Computed values

Task: estimate the harmonic transition-state theory on r2SCAN+rVV10//rev-vdW-DF2 result for the H-transfer step from adsorbed MoO(OH)Br2 to the Mo(111) surface, MoO(OH)Br2* → MoO2Br2* + H* (remark: the same calculation in rev-vdW-DF2 missed its lab check on barriers; only an estimate, as no saddle converged).
Answer: decadic logarithm of the forward rate coefficient in s⁻¹ at 200 °C 7.3, decadic logarithm of the forward rate coefficient in s⁻¹ at 300 °C 8.2, decadic logarithm of the forward rate coefficient in s⁻¹ at 400 °C 8.9 and log10(k_rev/s⁻¹) at 300 °C, per site at unit coverages -0.7

Task: estimate the hybrid DFT (HSE06) result for Nb5Ga13 (Cmmm) (r2SCAN structure, axes c < a < b).
Answer: ballistic-limit conductance per cross-sectional area, current crossing the (111) plane 0.289 ×10¹⁵ S/m²

Task: estimate the r2SCAN+rVV10//rev-vdW-DF2 result for IrF adsorbed on Ir(111) precovered with 2.9 I per nm² (1.03 nm² cell) (remark: the same calculation in rev-vdW-DF2 missed its lab check on clean surfaces).
Answer: formation energy relative to Ir(s), HF(g) and H2(g) 0.71 eV and E_ads − E_ads(clean surface), positive if weaker 0.05 eV

Q: What does ωB97M-V/SMD//B3LYP-D4 with no outer waters give for the aqueous species Ag(S2O3)(H2O)⁻ (linear, singlet, ligand bound by 1 S; ligand, in any protonation state: thiosulfate)?
A: The E(HOMO) is -8.450 eV, the E_LUMO (possibly a diffuse state) is 0.446 eV, the continuum solvation energy is -397.5 kJ mol⁻¹ and the dipole moment about the center of mass is 23.49 D.

Q: What does r2SCAN+rVV10 give for EtOH adsorbed on bare CoSi2(111), ending in a Si-Co-Si trilayer (coverage 0.91 per nm², intact)?
A: The shortest O(adsorbate)-Si(surface) bond length is 1.88 Å, the largest C-O bond length change upon adsorption is 0.054 Å and the largest O-H bond length change upon adsorption is 0.013 Å.

Task: estimate the r2SCAN+rVV10 result for the removal of one surface atom as PdCl2(g) on bare Pd(110) following chlorine adsorption, 14.0 × 10¹⁴ cm⁻² Cl added (0.86 nm² cell) (remark: not checked against measurements; a rebuilt layer, which a real surface needn't reach; an upper bound; its electronic state is in doubt; r2SCAN+rVV10's magnetism here may be an artefact).
Answer: ΔE_removal at the most favorable site found, with any ligands drawn from the surface 3.96 eV

Task: estimate the B2GP-PLYP-D3(BJ)//ωB97X-D3(BJ) result for the gas-phase dissociative electron attachment e⁻ + CuH(dmap) → Cu(dmap)⁻ + H (dmap: 1-dimethylamino-2-propoxo) (remark: not checked against measurements).
Answer: thermodynamic energy threshold E_thr at 0 K 1.30 eV

Task: estimate the ωB97M-V without VV10//ωB97X-D3(BJ) result for gaseous CoHF2 (name: difluorohydridocobalt).
Answer: permanent dipole moment 0.04 D

Q: What does PBE0-D3(BJ)//ωB97X-D3(BJ) give for the gas-phase dissociation SH(NEtMe) → S(NEtMe) + H (remark: not checked against measurements)?
A: The BDE at 0 K is 2.78 eV.

Q: What does r2SCAN + SOC give for α-MoSi2 (r2SCAN structure)?
A: The ballistic-limit conductance per cross-sectional area, current crossing the (001) plane is 0.120 ×10¹⁵ S/m², the ballistic-limit conductance per cross-sectional area, current crossing the (100) plane is 0.108 ×10¹⁵ S/m², the ballistic-limit conductance per cross-sectional area, current crossing the (110) plane is 0.113 ×10¹⁵ S/m², the ballistic-limit conductance per cross-sectional area, current crossing the (101) plane is 0.125 ×10¹⁵ S/m² and the ballistic-limit conductance per cross-sectional area, current crossing the (111) plane is 0.121 ×10¹⁵ S/m².

Q: What does r2SCAN on HSE06 geometries give for P incorporated on the O sublattice in InGaZnO4 (P2/m) (Ga and Zn ordered in rows, charge 0, spin 1/2, on the O site with 2 Ga and 2 Zn at a mean 2.03 Å, about Cs symmetry, nucleus: O with 2 Ga at 1.86 to 1.87 Å and 1 Zn at 2.04 Å, 2.96 Å from the atom with the most spin) (remark: this charge is never the stable one)?
A: The electric quadrupole interaction constant eQV_zz/h of O-17 is 6.40 MHz and the net unpaired spin inside the atomic Voronoi polyhedron is 0.041 electrons.

Task: estimate the transition-state theory on r2SCAN+rVV10 result for HfCl4 adsorbed on a full inhibitor layer of pentanenitrile (bound by BuCN → C5H8N* + ½ H2; 2.7 per nm²) on clean W(110) surface (1.48 nm² cell) (remark: not checked against measurements; it binds more strongly between the inhibitors; rates may be too high at low temperature; with estimated vibrations).
Answer: Arrhenius activation energy for molecular desorption (250 °C) 0.42 eV, log10(A_des / s⁻¹) for molecular desorption at 250 °C 16.5, decadic logarithm of the molecular desorption rate constant in s⁻¹ at 150 °C 11.5, decadic logarithm of the molecular desorption rate constant in s⁻¹ at 250 °C 12.5 and decadic logarithm of the molecular desorption rate constant in s⁻¹ at 350 °C 13.1

Q: What does LAK on r2SCAN geometries give for an H atom (neighbours In at 1.82 Å (which has 4 O), In at 1.87 Å (5 O), Zn at 2.20 Å (4 O); nearest O at 2.36 and 2.46 Å) at interstitial H (charge -1; as H on metal; nearest metals In at 1.8 Å, In at 1.9 Å, Zn at 2.2 Å, Zn at 2.9 Å and Zn at 3.2 Å) in In-Ga-Zn oxide (amorphous, 1:1:2 metal atomic ratio) (remark: such values missed their lab check, which had only other elements; a learned potential made the glass; usually not the lowest form at this charge; includes a lasting rearrangement of the glass)?
A: The ²H QCC (C_Q) is 0.072 MHz and the asymmetry parameter of the nuclear quadrupole interaction is 0.35.

Q: What does harmonic transition-state theory on r2SCAN+rVV10//rev-vdW-DF2 give for the reaction Ta(N(CH3)2)4(NH3)* → Ta(N(CH3)2)4* + NH3* on N-terminated ε-TaN(10-11) (remark: the same calculation in rev-vdW-DF2 missed its lab check on barriers)?
A: The decadic logarithm of the forward rate coefficient in s⁻¹ at 200 °C is 9.2, the decadic logarithm of the forward rate coefficient in s⁻¹ at 300 °C is 10.0, the decadic logarithm of the forward rate coefficient in s⁻¹ at 400 °C is 10.5 and the log10(k_rev/s⁻¹) at 300 °C, per site at unit coverages is -5.9.

Task: estimate the HSE06 on r2SCAN+rVV10 geometries result for orthorhombic antipolar HfO2 (space group No. 61, Pbca) containing titanium on 6.25% of its cation sites (stress-free, one quasi-random Hf30Ti2O64 cell) (remark: not checked against measurements).
Answer: highest occupied level relative to that of the polar Pca2_1 phase, aligned at the anions -0.11 eV and conduction band minimum relative to that of the polar Pca21 phase (aligned at the anions) -0.10 eV

Task: estimate the r2SCAN+rVV10//rev-vdW-DF2 result for Al(CH3CH(CH2)CH3)Cl(ads) on Al3Ti(110) (Al-terminated) (remark: the same calculation in rev-vdW-DF2 missed its lab check).
Answer: formation energy relative to Al(s), CH4(g), HCl(g) and H2(g) 0.34 eV